DFT results

PBEsol on HSE06 geometries gives a pair made of interstitial F and a C substitutional on O in alpha-quartz silica (charge 0, spin 1/2, about C1 symmetry, nucleus: O with 2 Si at 1.61 to 1.62 Å, 2.74 Å from the atom with the most spin) a ¹⁷O isotropic hyperfine coupling constant of -9.20 MHz, a ¹⁷O anisotropic hfi parameter (A∥ − a)/2 of -2.43 MHz, an eQV_zz/h at the ¹⁷O nucleus of -4.83 MHz and a Voronoi atomic spin population ρ of 0.016 electrons. LDA predicts that anatase TiO2 with 1 Sc for Ti and 1 F for O in 16 formula units (lowest arrangement found, stress-free, space group Pmm2, the ideal anatase cell's axes a ≤ b) (remark: not checked against measurements) has an a of 3.756 angstrom, a unit-cell edge length b of 3.756 angstrom, a unit-cell dimension c of 9.520 angstrom and a unit-cell volume per formula unit (V/Z) of 33.58 Å^3. r2SCAN-D4//PBE0-D3(BJ) gives the gas-phase reaction SiF2(OH)2 → SiF2(OH) + OH (remark: not checked against measurements) an enthalpy of bond dissociation at 298 K of 552.9 kJ/mol. HSE06 ΔSCF on r2SCAN+rVV10 geometries gives an O atom (bonded to O, and to O of the surface) of intact adsorbed O3 on amorphous InGaZnO4 with 6.9 OH per nm² (coverage 0.86 per nm²) (remark: its lab check passed, but had no case like this; one small patch, and a learned potential made the glass; the surface is metastable, as it has a lower form; a bond of the surface opens; less sure, as electrons probably drifted into a level that the hole pulls down) an O 1s binding energy (referenced to the vacuum level of the adsorbate-free surface, calibrated to one measured line) of 539.45 eV and an O 1s chemical shift referenced to the substrate's own O 1s line of 4.92 eV. LAK on r2SCAN geometries gives an H atom (neighbours Ga at 1.66 Å (which has 4 O), In at 1.92 Å (5 O); nearest O at 2.50 and 2.65 Å; H at 2.29 Å) at an O vacancy holding two H (charge 0; as two H on metals; the missing O was bonded to 3 In and 1 Ga; nearest metals Ga at 1.8 Å, In at 2.3 Å, In at 2.7 Å, In at 2.7 Å and In at 3.4 Å) in amorphous indium gallium zinc oxide with an atomic ratio of In:Ga:Zn = 3:1:1 (remark: such values missed their lab check, which had only other elements; a learned potential made the glass) a nuclear quadrupole coupling constant C_Q of ²H of 0.076 MHz and a quadrupolar asymmetry parameter ηQ of 0.13. r2SCAN+rVV10 gives the band of the rock of CH3 bonded to N (mixed with the antisymmetric N-C stretch of CH3 bonded to N; the 2nd highest in wavenumber of 3 such; 10 modes per cell) at the reacting site after the step N-H* + Hf(NMe2)4 → N-Hf(NMe2)3* + HNMe2 on AlN(10-10), with one NH2 on each top Al and one H on each top N (0.9 nm² cell) (remark: not checked against measurements; noisy force constants; the product may have lower forms) an infrared intensity per cell for polarization perpendicular to the surface of 6.6 km/mol. rev-vdW-DF2 gives the reaction N2* → 2 N* on Hf/N-terminated HfN(100) (remark: not checked against measurements; the program warned about an electronic state) an energy change of the surface reaction, each species adsorbed on its own of 1.44 eV. HISS gives interstitial Mo in baddeleyite-type hafnia (total magnetic moment 1 μB for q = +3 and 2 μB for q = +2, metastable configuration at q = +2) (remark: a lower electronic state was found; the host also self-traps holes; such values missed their lab check) a vertical emission energy for radiative hole capture at charge state +2 of 2.17 eV and a vertical photoionization energy for hole emission from charge state +3 of 5.19 eV. r2SCAN gives platinum dialuminide [Fm-3m] (cubic fluorite phase, [100] tensile loading, zero lateral and shear stresses) a deformation energy ΔE at 1% strain in tension of 0.5 meV atom⁻¹, a deformation energy ΔE at 2.5% strain in tension of 3.1 meV atom⁻¹, a deformation energy ΔE at 5% strain in tension of 11.9 meV atom⁻¹ and a deformation energy ΔE at 7.5% strain in tension of 25.7 meV atom⁻¹. r2SCAN+rVV10 predicts that zinc-blende-type ZnO alloyed with Be at a cation fraction of 50% (fully relaxed, single Zn24Be24O48 SQS) (remark: not checked against measurements) has a lattice constant a of 4.160 angstrom. r2SCAN+rVV10 predicts that a free-standing ZrO2 slab (parent phase: monoclinic P21/c, orientation: (100), cation layers: 6) (replacement of 3 O by 2 N at an areal density of 1 per 28 Å² on each face) (remark: not checked against measurements) has an effective coordination number in cation layer 1 from the surface, averaged over both faces of 4.6, an effective coordination number in cation layer 2 from the surface, averaged over both faces of 6.6 and an effective coordination number in cation layer 3 from the surface, averaged over both faces of 6.7. B3LYP-D4/C-PCM gives the second transition state in the aqueous cleavage of the Si-O bond of Si(OH)3-OPO(OH)2 (a cluster model of phosphosilicate glass) by HF with H3O⁺ (3 further explicit waters, etchant at 1 mol/L, its parts already together, associative path; at this point: H transfer) a Si-O bond distance (bond to the leaving group) of 1.776 angstrom and an imaginary frequency magnitude of 529 1/cm. HSE06 (partly with r2SCAN force constants) + T-matrix and Boltzmann transport predicts that a Na substitutional on Ga in alpha-gallium(III) oxide (-2 charge state, 1 × 10²⁰ defects per cm³, excluding scattering by free carriers, isotropic average) (remark: the same calculation in r2SCAN missed its lab check on dopants that give free carriers; the defect's scattering is probably a little low) has a lattice contribution to thermal conductivity at 300 K including boundary scattering with Lb = 20 nm of 5.32 W/(m K), a lattice contribution to thermal conductivity at 300 K including boundary scattering with Lb = 100 nm of 8.01 W/(m K) and a lattice contribution to thermal conductivity at 300 K including boundary scattering with Lb = 1000 nm of 11.6 W/(m K). B3LYP-D4/C-PCM with no outer waters predicts that the aqueous species FeBr(H2O)5²⁺ (oct., spin mult. 6) has a length of the Fe–Br bond of 2.383 angstrom, a shortest Fe–O(water) distance of 2.076 angstrom and a maximum Fe–O(water) bond length of 2.129 angstrom. r2SCAN predicts that C-site B at an a-type TED in silicon carbide [P63mc] (4H stacking, [0001] line with b = 1/3⟨11-20⟩, glide on (1-100), lowest-energy reconstruction found for the core, single defect per 10.1 Å length of dislocation) (remark: this method missed its lab check in Si; may not be converged with the cell's size; a better reconstructed core would probably bind less) has a segregation energy to the dislocation with EF at VBM + 0.69 eV, sign chosen so that positive means attraction of 4.01 eV and a segregation energy to the dislocation with EF at VBM + 1.38 eV, sign chosen so that positive means attraction of 3.06 eV. optB88-vdW//r2SCAN+rVV10 predicts that tris(dimethylamino)(methyl)silane adsorbed on clean (110) surface of tungsten (supercell area of 1.13 nm²) (remark: not checked against measurements) has an adsorption energy for molecular (undissociated) adsorption, negative if favorable of -1.55 eV. r2SCAN gives a W substitutional on Li in ferroelectric lithium niobate [R3c] (remark: this charge state isn't settled) a Bader charge on W for defect charge state q = +3 of 2.65 e, a Bader charge on W for defect charge state q = +2 of 2.39 e and a Bader charge on W for defect charge state q = +1 of 2.19 e. transition-state theory with Eckart tunneling on CCSD(T)//ωB97X-D3(BJ) gives the gas-phase protolysis MoCl5 + HI → MoCl4I + HCl (remark: the same calculation in ωB97M-V missed its lab check on rates; its basis overbinds saddles with such heavy atoms, so the barrier is probably too low) a log10(k∞/cm³ molecule⁻¹ s⁻¹) at 100 °C of -17.0, a log10(k∞/cm³ molecule⁻¹ s⁻¹) at 200 °C of -16.3, a log10(k∞/cm³ molecule⁻¹ s⁻¹) at 300 °C of -15.8 and a log10(k∞/cm³ molecule⁻¹ s⁻¹) at 400 °C of -15.4. HSE06 on r2SCAN+rVV10 geometries predicts that an anatase TiO2 supercell of 16 formula units containing 2 N substituted for O and 1 O vacancy (relaxed to zero stress, lowest-energy configuration sampled) (remark: the same calculation in r2SCAN+rVV10 missed its lab check; these methods wrongly put other TiO2 phases below rutile) has a total energy referenced to the rutile polymorph of -117.9 meV per formula unit. LC-ωPBE + transition-state theory with a kT/h prefactor gives an N dangling bond (backed by two Si) near the interface of Si3N4 on Si(001) (4.4 Å into the amorphous Si3N4 from interface 1, total charge 0, reaction: N• + H2 → N-H + H) (remark: one path at one site in one model; the products have a lower arrangement; not checked against measurements) a log10 kr (s⁻¹, ZPE-corrected, T = 125 °C) of 4.8 and a log10 kr (s⁻¹, ZPE-corrected, T = 400 °C) of 8.3. ωB97X-D3(BJ) gives gaseous [AlF3]2 (name: aluminium trifluoride dimer) a Hirshfeld partial charge on each aluminum atom of 0.72 e, a min. signed Hirshfeld charge on one F atom of -0.29 e and a most positive fluorine Hirshfeld atomic charge of -0.15 e. RPBE + defect scattering theory gives a Pt substitutional on Ni in dinickel silicide [Pnma] (Ni 4c site with nearest-neighbor Si at 2.32 Å) (remark: not checked against measurements) a direction-averaged residual resistivity per atomic percent in the dilute limit of 4.28 μΩ cm per at.%. ωB97X-D3(BJ) gives gaseous Cl2O⁺ (doublet, cation of: dichlorine monoxide) an O–Cl distance (center to ligand) of 1.619 angstrom and an angle Cl-O-Cl of 118 degrees. ωB97M-V//ωB97X-D3(BJ) gives the gas-phase ion-pair formation e⁻ + GeH2(SMe2) → GeH(SMe2)⁺ + H⁻ + e⁻ (remark: not checked against measurements) a thermodynamic threshold energy at 0 K of 8.38 eV.